DFT results

loss of one F atom from adsorbed SiF₄ to the Mo(111) surface, leaving SiF₃* and F* by RPBE//rev-vdW-DF2 (remark: DFT didn't follow the whole path) → transition-state energy relative to the gas-phase reactant 0.32 eV
the reaction Ru(C6H6)(chd)* → Ru(cyclo[CCHCHCHCHCH])(chd)* + H* on Ru(0001), chd: 1,3-cyclohexadiene by RPBE//rev-vdW-DF2 → transition-state energy relative to the gas-phase reactant 0.73 eV
the reaction SiF2I2* → SiFI2* + F* on Si-terminated MnP-type RhSi(011) (axes b < a < c) by RPBE//rev-vdW-DF2 (remark: the path may rise further; only an estimate, as no saddle converged; further bonds break past the saddle) → transition-state energy relative to the gas-phase reactant 0.59 eV
the reaction SiBr3I* → SiBr2I* + Br* on Si-terminated TaSi2(10-12) by RPBE//rev-vdW-DF2 → transition-state energy relative to the gas-phase reactant 0.86 eV